DFT results

Calculations on OsP4 [C2221] (on the lattice of FeP4) with DFT (r2SCAN) (remark: without LO-TO splitting) yield a highest-frequency Γ mode without LO–TO splitting of 622 cm⁻¹.
Calculations on Ti2CSi [P6_3/mmc, #194] with DFT (PBEsol) (remark: without LO-TO splitting) yield a highest-frequency Γ mode without LO–TO splitting of 649 cm⁻¹.
Calculations on ordered Ta0.75Nb0.25AsSe [Pm, #6] with DFT (r2SCAN) (remark: without LO-TO splitting) yield a highest-frequency Γ mode without LO–TO splitting of 290 cm⁻¹.
Calculations on tetragonal CHN with PET-OMAD-S+D3(BJ) (machine-learned potential) (remark: without LO-TO splitting) yield a highest-frequency Γ mode without LO–TO splitting of 3014 cm⁻¹.
With DFT (PBEsol), we obtain for CsSiS3 [P-1, #2] (+0.75% uniaxial strain along [100]) (remark: without LO-TO splitting) a highest-frequency Γ mode without LO–TO splitting of 548 cm⁻¹.
Calculations on calcium magnesium copper phosphide (Ca3Mg2Cu2P4) [P-3m1, #164] with DFT (r2SCAN) (remark: without LO-TO splitting) yield a highest-frequency Γ mode without LO–TO splitting of 365 cm⁻¹.
With PET-OMat-S (machine-learned potential), we obtain for Al5N2P2As [R3m, #160] (-1% uniaxial strain along [1-100]) (remark: without LO-TO splitting) a highest-frequency Γ mode without LO–TO splitting of 689 cm⁻¹.
With DFT (PBEsol), we obtain for SrZrAs2O8 [C2/m, #12] (at 12 GPa) (remark: without LO-TO splitting) a highest-frequency Γ mode without LO–TO splitting of 935 cm⁻¹.
Calculations on Li2TlAsS4 [I-42m, #121] with PET-MAD-S 1.6 (machine-learned potential) (remark: without LO-TO splitting) yield a highest-frequency Γ mode without LO–TO splitting of 399 cm⁻¹.
With SevenNet-0 (machine-learned potential), we obtain for RuWCN [Amm2, #38] (remark: without LO-TO splitting) a highest-frequency Γ mode without LO–TO splitting of 672 cm⁻¹.
Calculations on rocksalt yttrium(III) nitride [Fm-3m, #225] with vdW-DF (remark: without LO-TO splitting) yield a highest-frequency Γ mode without LO–TO splitting of 170 cm⁻¹.
With DFT-LDA, we obtain for CdHg4S3Te2 [R3m] (remark: without LO-TO splitting) a highest-frequency Γ mode without LO–TO splitting of 280 cm⁻¹.
Calculations on IrIn2 intermetallic [Fm-3m, #225] with optB88-vdW (remark: without LO-TO splitting) yield a highest-frequency Γ mode without LO–TO splitting of 140 cm⁻¹.
Calculations on Ag2Cu intermetallic [I4/mcm, #140] with EAM (force field) (remark: without LO-TO splitting) yield a highest-frequency Γ mode without LO–TO splitting of 285 cm⁻¹.
With DFT (PBEsol), we obtain for scandium indium selenide (ScInSe2) [Amm2, #38] (remark: without LO-TO splitting) a highest-frequency Γ mode without LO–TO splitting of 212 cm⁻¹.
With DFT (PBEsol), we obtain for Ti2Ag2NiCuZn2 [P-4m2, #115] (remark: without LO-TO splitting) a highest-frequency Γ mode without LO–TO splitting of 263 cm⁻¹.
Calculations on ordered Ga0.5Al0.5BN2 [Pm, #6] with DFT (PBEsol) (remark: without LO-TO splitting) yield a highest-frequency Γ mode without LO–TO splitting of 1010 cm⁻¹.
With HISS, we obtain for Al3BN2As2 [P3m1, #156] (remark: without LO-TO splitting) a highest-frequency Γ mode without LO–TO splitting of 932 cm⁻¹.
With DFT (PBEsol), we obtain for La2Zr2O5S2 [I4/mmm] (at 6 GPa) (remark: without LO-TO splitting) a highest-frequency Γ mode without LO–TO splitting of 870 cm⁻¹.
With SevenNet-0 (machine-learned potential), we obtain for MnCo4Ga3 intermetallic [R-3m, #166] (-3.6% biaxial strain in the (0001) plane) (remark: without LO-TO splitting) a highest-frequency Γ mode without LO–TO splitting of 258 cm⁻¹.
With SevenNet-l3i5 (machine-learned potential), we obtain for ordered In0.25Ga0.5Al0.25 [Pmmm, #47] (remark: doubtful: it relaxed to a cell whose proportions differ from the given one's by over 8%; without LO-TO splitting) a highest-frequency Γ mode without LO–TO splitting of 206 cm⁻¹.
Calculations on sodium silver titanium fluoride (NaAgTiF6) [P312, #149] with BEEF-vdW (remark: without LO-TO splitting) yield a highest-frequency Γ mode without LO–TO splitting of 547 cm⁻¹.
Calculations on AuMg4 intermetallic [I4/mmm, #139] with DFT (PBEsol) (remark: without LO-TO splitting) yield a highest-frequency Γ mode without LO–TO splitting of 273 cm⁻¹.
Calculations on TaNbV3 intermetallic [Cm, #8] (at 6 GPa) with DFT (PBEsol) (remark: without LO-TO splitting) yield a highest-frequency Γ mode without LO–TO splitting of 241 cm⁻¹.